amorphous InGaZnO4 (cooled at 3 K/ps), Ga atom (bonded to 4 O; 3.39 Å from the defect) at interstitial H (charge -1; as H on metal; nearest metals Zn at 1.8 Å, In at 2.0 Å, Zn at 2.1 Å, Ga at 3.1 Å and Ga at 3.4 Å); r2SCAN (remark: not checked against measurements; a learned potential made the glass; usually not the lowest form at this charge; includes a lasting rearrangement of the glass; without the cell's charged background, about 0.2 eV higher per unit of positive charge; with the core hole its sign may differ); Ga 1s binding energy shift without final-state effects, relative to the Ga average in the defect-free film 0.13 eV; initial-state Ga 1s core-level shift (CLS) from the same atom's binding energy in the pristine structure 0.12 eV